DFT results

Task: estimate the r2SCAN+rVV10 result for tetragonal Be4AsPI2 (I-42m).
Answer: total magnetic moment per atom 0.00 μB/atom

Q: What does GGA-PBEsol give for orthorhombic Ba3BeO5 (Pma2)?
A: The total magnetic moment per atom is 0.00 μB/atom.

Q: What does r²SCAN give for Nb3Co4Be7B (Fm-3m) (remark: the magnetic order is undecided)?
A: The total magnetic moment per atom is 0.00 μB/atom.

Task: estimate the r²SCAN result for orthorhombic Ti2CaSrO6 (Cmcm).
Answer: total magnetic moment per atom 0.00 μB/atom